Computed values

We ran LDA + Kubo-Greenwood on PBEsol geometries on amorphous Ru36Mo54N10 (melt-quenched, atoms at rest) (remark: the same calculation in r2SCAN missed its lab check on glasses; a learned potential made the glass) and found that its ρ(T → 0) is 111 micro-ohm cm. When one O atom on free-standing graphene with a divacancy whose 4 rim atoms are replaced by O (at the transition state for passing through) is calculated with r2SCAN+rVV10 (remark: bonds of the sheet break open; changing places with one of the sheet's atoms may be far easier; changing places with one of the sheet's atoms is probably far easier), the total magnetic moment μ_tot (spin contribution) is 0.00 Bohr magnetons. When the (Al(Zr) + Si(Zr)) complex in baddeleyite (O2Zr) (charge 0, spin 1/2, about C1 symmetry, nucleus: O with 1 O at 2.12 Å and 3 Zr at 2.16 to 2.22 Å, with the most spin) is calculated with r2SCAN on HSE06 geometries (remark: a lower, rearranged state exists), the ¹⁷O nuclear quadrupole coupling e²Qq/h is -7.43 MHz and the spin density integrated over the atom's Voronoi cell is 0.538 electrons. We ran B3LYP-D4/C-PCM on the second intermediate of the Si(OH)3–Ge(GeH3)3 cluster (modelling SiGe) during hydrolytic cleavage of its Si–Ge bond in water (3 further explicit waters, in pure water, associative path; at this point: with the bond broken and a new group on the center) and found that its Si–Ge(leaving group) distance is 4.171 Å. We ran HSE06-D3(BJ) on r2SCAN+rVV10 geometries on a ZrSSe (S-Zr-Se from the bottom) on SnS2 bilayer midway between AbC AbC and AbC BcA stacking (sites lettered from the bottom, anions in capitals, strained to a common lattice) (remark: not checked against measurements; sensitive to the layer spacing, which this method didn't relax) and found that its total energy referenced to the AbC AbC stacking order is 32.97 meV per unit cell. When a Mn(Si) center in 3C-CSi (3C polytype, charge +1, spin 1, about Td symmetry, nucleus: Si with 4 C at 1.88 to 1.91 Å, 3.1 Å from the atom with the most spin, mean of 12 alike) is calculated with PBEsol on HSE06 geometries (remark: may be spin-contaminated), the spin density integrated over the atom's Voronoi cell is 0.012 electrons. We ran r2SCAN+rVV10 on a bilayer of GaSe-type GaInTe2 (Te-In-Ga-Te from the bottom) on GaSe-type GaInTe2 (Te-Ga-In-Te from the bottom) in AbbA BaaB stacking (sites lettered from the bottom, anions in capitals) (remark: not checked against measurements) and found that its interlayer spacing d (between the facing atomic planes) is 3.463 Å, its ω_shear (rigid layers) is 11.1 cm⁻¹ and its ω_LBM (rigid layers) is 20.8 cm⁻¹. When a Ga atom (bonded to 4 O and 1 H; to 4 O without the defect; 1.51 Å from the defect) at an O vacancy holding one H (charge -1; as H on metal; the missing O was bonded to 3 Ga; nearest metals Ga at 1.5 Å, Ga at 2.0 Å, Zn at 2.7 Å, Ga at 2.8 Å and Zn at 3.4 Å) in non-crystalline Ga-Zn oxide of metal composition Ga:Zn = 2:1 is calculated with HSE06 on r2SCAN geometries (remark: such values missed their lab check; a learned potential made the glass; metals trap two of the electrons), the ⁷¹Ga quadrupolar coupling constant C_Q is 7.6 MHz. When the aqueous cleavage of the Si-C bond of Si(OH)3-C6H5 (a cluster model of a low-k film, as made or after a plasma) by HF2⁻ (3 further explicit waters, etchant at 1 mol/L, associative path) is calculated with ωB97M-V/SMD//B3LYP-D4 (remark: this method missed its lab check), the ΔG‡ at 25 °C (maximum rise in G from the reactants or any prior minimum) is 116.2 kJ/mol, the log10 of the pseudo-first-order Eyring rate constant per bond in s⁻¹ at 25 °C and 1 mol/L etchant is -7.6 and the decimal logarithm of the second-order Eyring rate coefficient per bond in dm³ mol⁻¹ s⁻¹ at 25 °C and infinite dilution is -7.6. When the (P(Si) + S(O)) complex in alpha-quartz O2Si (#154) (charge 0, spin 1/2, about C1 symmetry, nucleus: P with 3 O at 1.59 to 1.63 Å and 1 S at 2.23 Å, part of the defect and with the most spin) is calculated with HSE06 (remark: this charge is never the stable one; the isotropic part lacks core polarization), the weakest principal phosphorus-31 hyperfine coupling is 2615 MHz, the middle principal phosphorus-31 HFC value by magnitude is 2667 MHz and the ³¹P principal hyperfine coupling constant (largest in magnitude) is 2976 MHz. When the gas-phase dissociation Hf(OMe)4(PMe3) → Hf(OMe)3(PMe3) + OCH3 is calculated with r2SCAN-D4//ωB97X-D3(BJ) (remark: not checked against measurements), the bond dissociation energy D_0 is 4.77 eV. We ran DD-r2SCAN on a Co(Mg) center in periclase (MgO) (net spin 0 μB at charge +1 and 1 μB at charge 0, in a metastable form at charge 0) (remark: the spin is unsure; a lower electronic state was found; such values missed their lab check) and found that its vertical PL energy, conduction band electron captured by the defect at q = +1 is 3.77 eV, its vertical defect-to-conduction-band transition energy, initial charge 0 is 7.38 eV, its E_em for hole capture at q = 0 (vertical, if radiative) is 1.24 eV and its vertical valence-band-to-defect transition energy, initial charge +1 is 4.85 eV. We ran PBE0-D3(BJ)//ωB97X-D3(BJ) on the exchange reaction SiCl3CH2CH3(g) + Zn(C2H5)2(g) → SiCl2(CH2CH3)2(g) + Zn(C2H5)Cl(g) (remark: not checked against measurements) and found that its 298 K activation enthalpy for the singlet channel measured from the separated-reactant asymptote is 84.3 kJ/mol. When the aqueous conversion of [Sn(C5H7O2)(OH)(H2O)] (distorted seesaw, singlet, ligand bound by 2 carbonyl O) to [Sn(C5H7O2)(OH)] (trigonal pyramidal, singlet, ligand bound by 2 carbonyl O) (balanced by liquid water; ligand, in any protonation state: acetylacetonate) is calculated with PBE0-D3(BJ)/SMD//B3LYP-D4 with no outer waters (remark: not checked against measurements), the ΔG°(25 °C) is -10.9 kJ/mol. We ran r2SCAN ΔSCF on r2SCAN+rVV10 geometries on a surface Al atom (bonded to 3 O, and to Cl of the adsorbate; 0.3 Å above the adsorbate-free surface's top heavy atom; one of 3 alike) beside intact adsorbed NbCl5 on clean (0001) face of Al2O3 in the alpha phase (coverage 0.73 per nm²) (remark: its lab check passed, but had no case like this; its calibration, in a metal, may not carry over; at best metastable, as a reacted form is lower) and found that its E_B(Al 2p3/2) (adsorbate-free surface E_vac = 0, calibrated to one experimental line) is 78.88 eV. When Mn on Ga's site next to S on N's site in wurtzite GaN (P63mc) (charge +1, spin 2, about Cs symmetry, nucleus: Ga with 4 N at 1.94 to 1.96 Å, 3.29 Å from the atom with the most spin, mean of 2 alike) is calculated with PBEsol on HSE06 geometries (remark: the sign means little, as η is near 1), the ⁶⁹Ga quadrupolar coupling constant C_Q is 3.91 MHz.